DFT results

Compound	System	Method	Remark	Result
alpha-Y2TiO5	Ti(i), in the growth that favours it most	r2SCAN with HSE06 band edges	further charges may be stable	ΔE_f(q = +1) with the Fermi energy at the VBM -1.50 eV
anatase TiO2	Au(i), in the growth that favours it most	r2SCAN with HSE06 band edges	further charges may be stable	ΔE_f(q = +2) with the Fermi energy at the VBM -1.05 eV; ΔE_f(q = +1) with the Fermi energy at the VBM 1.27 eV